ThAl4C4 in I4/m, no. 87
functional: r2SCAN
dν/dP of the highest-wavenumber mode: 5.7 cm-1/GPa
mode Grüneisen parameter γ(ω_max): 1.21
smallest Gruneisen parameter of phonon modes at 50 cm-1 and above: 0.42
volumetric elastic modulus: 172 GPa

La3CuSiS7 in P63, no. 173
functional: r2SCAN
dν/dP of the highest-wavenumber mode: 4.8 cm-1/GPa
mode Grüneisen parameter γ(ω_max): 0.58
smallest Gruneisen parameter of phonon modes at 50 cm-1 and above: 0.49
volumetric elastic modulus: 66 GPa